Compound, Space group, System, Method, Result, observed
F6K2NaV, "Fm-3m, No. 225", -, r²SCAN+U, mass per unit volume 3.10 g/cm3; energy relative to competing phases -38 meV atom⁻¹, -
Cl2N2TiZr, "P21/m, No. 11", no spin, r²SCAN+rVV10, mass per unit volume 3.60 g/cm3; cohesion energy 5.84 eV atom⁻¹, -
As4CdGa4S, "R3m, No. 160", -, DFT (r2SCAN), mass per unit volume 5.17 g/cm3; energy relative to competing phases 7 meV atom⁻¹; cohesion energy 3.20 eV atom⁻¹, -
AlLa2O6V, "P21/c, No. 14", -, r²SCAN+U, mass per unit volume 6.51 g/cm3, -
dimanganese boride, "P4/mmm, No. 123", -, DFT (r2SCAN), mass per unit volume 5.61 g/cm3; energy relative to competing phases 334 meV atom⁻¹; cohesion energy 4.19 eV atom⁻¹; electronic density of states at the Fermi level N(EF) 0.45 per eV per atom, "Mn2B (tetragonal, I4/mcm): density 7.2 g/cm³ (298 K)"
CaRhP, I41md, -, DFT (r2SCAN), mass per unit volume 5.06 g/cm3; cohesion energy 4.76 eV atom⁻¹; electronic density of states at the Fermi level N(EF) 0.493 per eV per atom, -
CdI4Sr, "C2/m, No. 12", -, r²SCAN+rVV10, mass per unit volume 4.83 g/cm3; energy relative to competing phases 35 meV atom⁻¹; cohesion energy 2.81 eV atom⁻¹, -
Cs2F6V, "P63mc, No. 186", -, r²SCAN+rVV10, mass per unit volume 4.33 g/cm3; energy relative to competing phases 5 meV atom⁻¹; cohesion energy 4.60 eV atom⁻¹, -
F6HgPt, "R-3, No. 148", no spin, DFT (r2SCAN), mass per unit volume 7.49 g/cm3; cohesion energy 3.02 eV atom⁻¹, "F6HgPt (LiSbF6 type, R-3): density 7.55 g/cm³ (powder)"
SrCrP, P4/nmm, -, DFT (r2SCAN), mass per unit volume 4.34 g/cm3; cohesion energy 3.68 eV atom⁻¹; electronic density of states at the Fermi level N(EF) 0.048 per eV per atom, -
CsSbTeO6, Imma, -, r²SCAN+rVV10, mass per unit volume 5.98 g/cm3; energy relative to competing phases -92 meV atom⁻¹; cohesion energy 4.18 eV atom⁻¹, -
Be4IrZr, "F-43m, No. 216", -, DFT (r2SCAN), mass per unit volume 7.99 g/cm3; energy relative to competing phases 72 meV atom⁻¹; cohesion energy 5.16 eV atom⁻¹; electronic density of states at the Fermi level N(EF) 0.40 per eV per atom, -